orthorhombic TiCo₂CuAlGa [Pmc2₁], 2/2 SL | r2SCAN meta-GGA | mean distance from Ga to its 14 nearest neighbours 2.695 Å
orthorhombic Cr₄Fe₂AlGa [Pmmm], 1/1 SL | r2SCAN meta-GGA | mean distance from Ga to its 14 nearest neighbours 2.618 Å